VFeCa30O32 (space group P4/mmm) / r2SCAN+U (remark: without scattering by spins) / a-axis lattice thermal conductivity κ_lat at 300 K (r2SCAN+U, phonon BTE): 12.51 W/mK / lattice thermal conductivity along the b axis at 300 K (BTE, r2SCAN+U): 12.51 W/mK / c-axis lattice thermal conductivity at 300 K from the Boltzmann transport equation with r2SCAN+U: 13.00 W/mK / phonon thermal conductivity κ_ph in the direction where it is highest, from the Boltzmann equation with r2SCAN+U at 300 K: 13.00 W/mK / average κ_L at 300 K without isotope scattering (r2SCAN+U, phonon BTE): 12.78 W/mK
orthorhombic germanium monoselenide / AMSET without the carriers' screening of phonons (r2SCAN's bands fitted to HSE06's, with spin-orbit coupling) / Seebeck coefficient calculated with AMSET at 900 K and a hole concentration of 10¹⁹ cm⁻³: 481 μV/K / inverse hole lifetime due to polar phonons in the impurity-free crystal at 900 K: 174.6 per ps / fraction of hole scattering due to polar phonons in the pure crystal at 900 K: 82 %
Sb2Cl7F3 (space group C2) / HSE06 / HSE06 Fermi surface complexity factor for electrons: 1 / HSE06 conduction-band effective mass in the light-mass direction: 0.51 m_0 / HSE06 electron effective mass along the heaviest direction: 1.22 m_0 / minimum vertical separation between the two lowest conduction bands near the CBM (HSE06): 0.75 eV / assured electron Fermi-surface complexity factor N_v*K* at the HSE06 level: 1 / assured DOS mass m_d* for electrons from HSE06: 0.80 m_0
zinc molybdate (space group P2/c) / r2SCAN+U / four-phonon scattering fraction for heat-carrying modes at 300 K from the Boltzmann transport equation with r2SCAN+U: 10.8 %
Pd6Ag2S (space group Fm-3m) / r2SCAN with the coupling to phonons / r2SCAN electronic specific heat coefficient γ, including any spin-orbit correction: 8.98 mJ/(mol K²)
ZnMn2S4 (space group Fd-3m) / r2SCAN / magnetic moment per atom: 1.14 μB per atom
In2Cd3S6 (space group R3) / HSE06 / calculated band gap: 2.28 eV
Sn2CuNiLa (111) (space group P4/nmm), spin-unpolarized / r2SCAN / work function φ: 3.91 eV